Calculated properties

Zn on Ga's site next to Zn on Ga's site in InGaZnO4 (P2/m) (Ga and Zn ordered in rows, charge -1, spin 1/2, about Cs symmetry, nucleus: In with 6 O at 2.16 to 2.21 Å, 3.28 Å from the atom with the most spin) was studied in PBEsol on HSE06 geometries, where its quadrupolar coupling constant C<sub>Q</sub> of ¹¹⁵In equals 147 MHz and its net spin within the atom's Voronoi cell equals -0.001 electrons.
A surface O atom (bonded to 2 Ru, and to Si of the adsorbate; 0.6 Å above the adsorbate-free surface's top heavy atom) beside intact adsorbed SiCl2 on Ru(0001), with a quarter layer of O in hcp hollows (2×2) (coverage 0.99 per nm²) was studied in r2SCAN+rVV10 (remark: a bond of the surface opens), where its min. O-Ru bond distance equals 2.14 Å, its distance from O to its farthest bonded Ru neighbor equals 2.33 Å and its interatomic distance of the O-Si bond (substrate to adsorbate) equals 1.65 Å.
gaseous Co(allyl)(CO)3 was studied in ωB97M-V//PBE0-D3(BJ), where its multiplicity (2S + 1) of the ground state equals 1.
Ge–Cl bond cleavage in Ge(OH)<sub>3</sub>-Cl by HF<sub>2</sub>⁻ in aqueous solution (associative pathway, 3 additional explicit waters, etchant concentration 1 mol/L) was studied in ωB97M-V/SMD//B3LYP-D4 (remark: this method missed its lab check), where its electronic energy of the entrance-channel complex relative to the separated-reactant asymptote equals -65.2 kJ mol⁻¹, its electronic energy of the first transition structure (Ge–F formation accompanied by H transfer) measured from the reactants at infinite separation equals -51.0 kJ mol⁻¹, its electronic energy of the adduct intermediate relative to the separated reactants equals -79.1 kJ mol⁻¹, its second-step (Ge–Cl bond scission) transition-state electronic energy relative to the reactants at infinite separation equals -74.1 kJ mol⁻¹ and its ΔE<sub>elec</sub> of the product complex vs. separated reactants equals -103.5 kJ mol⁻¹.
Within LAK ΔSCF on r2SCAN geometries, an O atom (bonded to 3 Hf at 2.04 to 2.18 Å; 2.5 Å from the defect's centre; 4.4 Å into the amorphous HfO2 from the electrode's outer plane) at interstitial O (4.3 Å into the amorphous HfO2 from the electrode's outer plane) in a stack of sandwich of non-crystalline HfO<sub>2</sub> between TiN(001) slabs (oxygen content raised by 5.2 atoms per nm²) (remark: atoms' shifts narrowly missed their lab check; one small model of the interface; the stack has a lower, rebuilt form; includes a wider rearrangement of the stack; atoms move off their sites) is found to have an O 1s chemical shift relative to the same atom in the absence of the defect of -0.86 eV.
Within r2SCAN-D4//ωB97X-D3(BJ), the gas-phase EI fragmentation CF<sub>2</sub>Cl<sub>2</sub> + e⁻ → [CFCl<sub>2</sub>]⁺ + F + 2e⁻ is found to have a reaction threshold energy from thermochemistry at 0 K of 12.97 eV.
Within rev-vdW-DF2, ZrCp(NMe2)3 adsorbed on bare cubic TaN(100), distorted (coverage 0.65 × 10¹⁴ cm⁻², molecular state) (remark: the thin slab distorts; the surface is metastable, as it has a lower form) is found to have a minimum Zr-N distance between adsorbate Zr and surface N of 2.13 Å.
Within r2SCAN+rVV10, the reaction O-H* + BCl3 → O-BCl2* + HCl (first ligand exchange) on hydroxylated α-Al2O3(0001), with 15.3 bridging OH per nm² (1.37 nm² cell) (remark: not checked against measurements) is found to have an adsorption energy of the reactant before it reacts (negative values mean binding) of -1.49 eV.
The reaction HCl(g) → HCl(surface, split or whole) on HCl/hydroxylated In<sub>2</sub>O<sub>3</sub>(111) (bixbyite, 4.5 HCl per nm² adsorbed on a surface with 3.4 bridging OH per nm²) (lateral cell area of 1.78 nm²) was studied in r2SCAN+rVV10 (remark: not checked against measurements; a rebuilt layer, which a real surface needn't reach), where its mean energy of reaction for building up this coverage from zero equals -1.65 eV and its average reaction energy from 3.4 per nm² to this coverage equals -1.32 eV.
Within transition-state theory on rev-vdW-DF2//r2SCAN+rVV10, the reaction SiMe2(nBu)(NMe2) → C8H20NSi* + H* (by C-H scission; SiMe2(nBu)(NMe2) = butyl(dimethylamino)dimethylsilane) on bare W(110) surface (1.13 nm² periodic slab, gas held at 10 Pa) (remark: this method missed its lab check on sticking probabilities; crowded by its periodic images) is found to have a log10(net TOF / s⁻¹) at 150 °C, without competing reactions of 4.3, a log10(net TOF / s⁻¹) at 250 °C, without competing reactions of 4.3, a log10(net TOF / s⁻¹) at 350 °C, without competing reactions of 4.2 and a log10(net TOF / s⁻¹) at 450 °C, without competing reactions of 4.0.
Within scalar-relativistic Hartree-Fock, a neutral Tc atom interacting with a neutral Os atom in vacuum (collision: head-on, energy: CM frame, electronic state: lowest found) (remark: not checked against measurements) is found to have an internuclear separation at closest approach for E = 300 eV of 0.951 Å, an internuclear separation at closest approach for E = 1000 eV of 0.723 Å and an internuclear separation at closest approach for E = 3000 eV of 0.531 Å.
V_O with NH added, near the amorphous SiO<sub>2</sub>/amorphous InGaZnO<sub>4</sub> interface (1.3 Å deep in a-InGaZnO<sub>4</sub>, measured from interface 1) was studied in DFT-HSE06 (remark: one site in one model; a lower structure may be missing; not checked against measurements), where its passivation reaction energy, atom exchange with N<sub>2</sub> and H<sub>2</sub> molecules, negative for an exothermic reaction, with the Fermi level at mid-gap of amorphous InGaZnO<sub>4</sub> equals 1.50 eV and its energy of the passivation reaction with NH<sub>3</sub> that releases H<sub>2</sub> (negative = exothermic), E<sub>F</sub> at midgap of amorphous InGaZnO<sub>4</sub> equals 2.61 eV.
the formation of the Re(O)H⁺/O⁻ ion pair in electron collisions with free ReO<sub>2</sub>H molecules was studied in r2SCAN-D4//ωB97X-D3(BJ) (remark: not checked against measurements; a ground state's spin is unsure), where its reaction threshold energy from thermochemistry at 0 K equals 14.22 eV.
copper (111) surface, bare before adsorption, with 13.7 × 10¹⁴ Cl atoms/cm² adsorbed (lateral cell area of 0.66 nm²) was studied in r2SCAN+rVV10 (remark: a rebuilt layer, which a real surface needn't reach), where its Q<sub>Bader</sub> (mean, before modification) of surface Cu that ends up bonded to 1 added Cl equals -0.01 e, its mean net atomic charge (Bader) after modification, surface Cu with 1 added Cl neighbours equals 0.20 e, its average initial length of the Cu–Cu back bonds left unbroken by the modification, for surface Cu atoms that bond to 1 added Cl equals 2.513 Å and its post-modification average Cu–Cu back-bond distance (unbroken bonds) at surface Cu sites with 1 added Cl equals 2.512 Å.
Within r2SCAN on r2SCAN+rVV10 geometries, a free-standing (111) film of 5 cation layers cut from non-polar orthorhombic (Pbcn) HfO2 (indexed on a 4.9 × 5.7 × 5.2 Å cell, with 4 H2O taken up on each face per 48 Å² cell) (remark: not checked against measurements) is found to have an excess energy over the bulk monoclinic (P21/c) polymorph and free H<sub>2</sub>O molecules at 0 K of -8.2 meV per cation and an energy of the uncleaved crystal above the bulk monoclinic phase (space group P21/c) of 92.7 meV per cation.
Within r2SCAN with semicore states, an O atom (bonded to 2 In and 2 Zn at 1.94 to 2.22 Å) in amorphous phase of In-Ga-Zn-O with 5:1:3 cation stoichiometry (non-defective cell, melt-quench realization 2) (remark: such values missed their lab check; a learned potential made the glass) is found to have a ¹⁷O quadrupole coupling constant (C_Q) of 3.01 MHz.
Within r2SCAN+rVV10, a surface Si atom (bonded to 3 Si, and to Si of the adsorbate; 0.4 Å below the adsorbate-free surface's top heavy atom) beside intact adsorbed SiH2(NMe2)2 on bare Si(100) slab with p(2×2) dimer buckling (adsorption density 0.85 nm⁻²) (remark: partly dissociated, with a bond stretched by over 18%) is found to have a lower end of the Si–Si bond-length range of 2.32 Å, a d<sub>max</sub>(Si–Si) of 2.40 Å and a length of the Si–Si bond to the adsorbate of 2.38 Å.
H2 adsorbed on dried amorphous SiO2, with strained, exposed Si and 1.4 free OH per nm² (coverage 0.69 per nm², intact) was studied in ωB97M-V//r2SCAN+rVV10 (remark: the same calculation in r2SCAN+rVV10 missed its lab check; one small patch, and a learned potential made the glass; the surface is metastable, as it has a lower form), where its binding energy to the surface (negative if bound) equals -0.12 eV.
the reaction CH3C(CH)CH* → CH3CCH* + CH* on Al/Rh-terminated RhAl(110) was studied in r2SCAN+rVV10//rev-vdW-DF2 (remark: the same calculation in rev-vdW-DF2 missed its lab check; the saddle has no imaginary mode on a rigid slab; the barrier may be too low, as DFT didn't follow the whole path), where its barrier height from the adsorbed reactant to the transition state equals 1.29 eV.
Within r2SCAN+rVV10 on rescaled rev-vdW-DF2 geometries, N substituting for one Si atom in the outermost atomic layer of Si-terminated ZrSi<sub>2</sub>(021) (axes c < a < b, N relaxes off the site) (remark: the same calculation in rev-vdW-DF2 missed its lab check on pure metals) is found to have a substitution energy of N for Si (N referenced to gas-phase NH<sub>3</sub> minus 3/2 H<sub>2</sub>, Si to solid Si) of 0.34 eV and an energy of segregation from the corresponding site 5.6 Å deep to this site (negative if favorable) of -2.09 eV.
substitutional titanium on the indium site with additional hydrogen in the vicinity of the amorphous Al<sub>2</sub>O<sub>3</sub>/bixbyite In<sub>2</sub>O<sub>3</sub>(001) interface (in the bixbyite In<sub>2</sub>O<sub>3</sub> region, d = 3.7 Å from interface 1) was studied in DFT-HSE06 (remark: one site in one model), where its total spin magnetic moment (q = +2) equals 0.00 Bohr magnetons.
NbCl5 adsorbed on hydroxylated anatase TiO2(001), with 4.7 terminal OH per nm² (coverage 0.78 per nm², intact) was studied in r2SCAN+rVV10 (remark: not checked against measurements; the real surface's reconstruction is left out), where its binding energy to the surface (negative if bound) equals -1.43 eV.
Within optB86b-vdW on r2SCAN geometries, cobalt at an interstitial site in TaSi<sub>2</sub> (tantalum disilicide) (P6<sub>2</sub>22, #180) (remark: not checked against measurements) is found to have a dissolution energy of Co, referenced to bulk Co of 1.02 eV.
Within r2SCAN-D4//PBE0-D3(BJ), the gas-phase reaction HfCl3(NEtMe) → HfHCl3 + MeN=CHMe (remark: not checked against measurements; the saddle lies below the separated products) is found to have an enthalpy of activation at 298 K (one step) of 173.1 kJ mol⁻¹.
Within HSE06 on r2SCAN geometries, an O atom (bonded to 1 In and 3 Zn; 3.40 Å from the defect) at an O vacancy (charge +2; the missing O was bonded to 2 In and 2 Zn; nearest metals In at 1.8 Å, Zn at 2.2 Å, Zn at 2.5 Å, In at 2.9 Å and Zn at 3.2 Å) in amorphous In-Zn oxide (In:Zn = 1:5) (remark: such values missed their lab check; a learned potential made the glass) is found to have a ¹⁷O quadrupole coupling constant (C_Q) of -0.97 MHz.
gaseous SiH(SMe2) (name: (dimethyl sulfide)hydridosilicon) was studied in ωB97M-V//ωB97X-D3(BJ) (remark: not checked against measurements), where its AEA equals 0.45 eV.
Within DFT-r2SCAN, Ta at the bcc Mo Σ13 (431)[-111] symmetric tilt boundary (1 solute atom per 1.01 nm²) (remark: not checked against measurements) is found to have a free surface segregation energy E<sub>seg</sub> (bulk Mo substitutional reference, most stable site on either fracture surface, exothermic negative) of 0.02 eV.
Off-center substitutional O at the Si site in NbSi<sub>2</sub> (niobium disilicide) (P6<sub>2</sub>22, #180) was studied in RPBE (remark: not checked against measurements), where its E<sub>f</sub> − E<sub>f</sub>,min for O sites, Nb-rich limit bounded by zero native defect formation energy equals 0.00 eV, its E<sub>f</sub> − E<sub>f</sub>,min for O sites, Si-rich limit bounded by zero native defect formation energy equals 2.96 eV and its formation energy relative to the most stable O site, at the midpoint of the chemical potential range equals 0.56 eV.
Aluminum replacing carbon in 4H-silicon carbide (P6<sub>3</sub>mc, #186) (most favourable atomic arrangement for each defect charge) was studied in DD-r2SCAN (remark: the same atoms are lower as another defect; not checked against measurements), where its relaxation volume in charge state 0 equals 18.5 Å³, its dE_f/dε for biaxial strain in the (001) plane, tension positive, q = 0 equals -436 meV/%, its strain derivative of the defect formation energy for uniaxial stress along [100] (tensile strain positive), charge state 0, minimum over defect orientations equals -231 meV/% and its maximum ∂E<sub>form</sub>/∂ε over orientations, uniaxial tension along [100] with lateral relaxation, charge state 0 equals -145 meV/%.
an N vacancy near the interface of pseudomorphic Al0.25Ga0.75N on GaN(0001) (6.0 Å into the Al0.25Ga0.75N from interface 1, the Ga face, (0001), of GaN against Al0.25Ga0.75N, at a site bonded to 1 Al + 3 Ga) was studied in DFT-HSE06 (remark: one site in one model; this method missed its lab check), where its 69Ga isotropic hyperfine interaction at the main spin-bearing atom, charge state +2 equals 85.5 MHz.
Within B2GP-PLYP-D3(BJ)//ωB97X-D3(BJ), the gas-phase ion-pair formation e⁻ + AlMe(tBu) → AlMe⁺ + tBu⁻ + e⁻ (remark: not checked against measurements) is found to have a reaction threshold energy from thermochemistry at 0 K of 9.15 eV.
Within HSE06 ΔSCF on r2SCAN+rVV10 geometries, an F atom (bonded to C; one of 6 alike) of intact adsorbed hexafluoroacetylacetone (enol) on hydroxylated m-ZrO<sub>2</sub>(-111) at a bridging OH coverage of 4.5 nm⁻² (adsorption density 0.75 nm⁻²) (remark: its lab check passed, but had no case like this; at best metastable, as a reacted form is lower; a bond of the surface opens) is found to have a BE(F 1s) relative to E<sub>vac</sub> of the surface prior to adsorption (single-line experimental calibration) of 692.85 eV.